Calculated properties

Formula	Case	Functional	Remark	Shortest Mo–Mo bond [Å]	Longest Mo–Mo bond [Å]	Surface–adsorbate Mo–Hf bond length [Å]
bare Mo(110)	surface Mo atom (bonded to 10 Mo, and to Hf of the adsorbate; level with the adsorbate-free surface's top heavy atom; one of 2 alike) beside intact adsorbed HfCp(NMe2)3, coverage 0.89 per nm²	r2SCAN+rVV10	partly dissociated, with a bond stretched by over 18%	2.63	3.19	3.03